First-principles data

silica, recoiling O atom, α-quartz structure, PKA coordinated by 2 Si, 180-atom supercell, T = 0 K, recoil direction ~3° from [0001] and 68° from the direction to a bonded neighbor, impact parameter 1.2 Å to the O atom 3.0 Å ahead, single trajectory at a PKA energy of 14.3 eV by r²SCAN molecular dynamics => displacement of the primary knock-on atom from its lattice site at 27.98 fs 2.27 angstrom, displacement of the primary knock-on atom from its lattice site at 41.48 fs 2.56 angstrom, displacement of the primary knock-on atom from its lattice site at 63.83 fs 3.13 angstrom, displacement of the primary knock-on atom from its lattice site at 93.43 fs 3.28 angstrom, displacement of the primary knock-on atom from its lattice site at 138.43 fs 3.29 angstrom, displacement of the primary knock-on atom from its lattice site at 209.68 fs 3.14 angstrom
tantalum disilicide (P6422, hexagonal), (10-11) face, outer planes as cut: Si/Si/Si/Si at depths of 0.0/0.6/0.7/1.3 Å by RPBE//rev-vdW-DF2 (remark: not checked against measurements) => vacuum work function 4.91 eV; vs experiment: TaSi2 (P6222): work function = 4.71 eV (298 K)